Calculated properties

[bond-order (force field)] CdZn3Te4 (space group R3m), +1.5% uniaxial strain along [11-20]: strain-induced change in total energy = 0.837 meV atom⁻¹, axial stress under uniaxial loading (tensile positive) = 0.623 GPa
[r2SCAN+D3(BJ)] Cs₂HfCl₄Br₂ (space group C2/m): ΔEf = -2.29 eV per atom
[rMS-RPBEl] AlAu3 (space group Pm-3m): atomic volume = 16.6 A^3/atom
[DFT (LDA)] CdHgSnGeAs₄ (space group I-4): atomic volume = 25.9 A^3/atom
[PET-OMat-S (machine-learned potential)] AuInSb₂ (space group P4/mmm): lowest optical phonon frequency at Γ (imaginary shown as negative) = 15.13 cm^-1
[DFT-r2SCAN] YCrF6 (space group R-3), on the lattice of BiCrF6: largest atomic spin magnetic moment = 2.553 μ_B
[DFT-PBEsol] In₂GaSb₃ (space group I-4m2): elastic stiffness coefficient c44 = 29.56 GPa, Poisson's ratio (Voigt–Reuss–Hill average) = 0.283, HV (empirical estimate) = 3.456 GPa, polycrystalline longitudinal sound velocity = 3.659 km s⁻¹, polycrystalline shear wave velocity = 2.012 km s⁻¹, Debye characteristic temperature from elastic data = 209.2 K
[r2SCAN+rVV10] GeGaSbSe (space group P3m1): calculated E_gap = 0.45 eV
[BEEF-vdW] Nb₃As (space group Pm-3n): lowest optical phonon frequency at Γ (imaginary shown as negative) = 134.9 cm^-1
[DFT (LDA)] Sr₂SeI₂ (space group P-3m1): calculated minimum direct energy gap = 3.209 eV
[r2SCAN+rVV10] InGa₃Al₂P₆ (space group C222): calculated E_gap = 1.84 eV
[DFT-r2SCAN] SnGe4 (space group R3m), -1.6% uniaxial strain along [0001]: lowest optical phonon frequency at Γ (imaginary shown as negative) = 38.93 cm^-1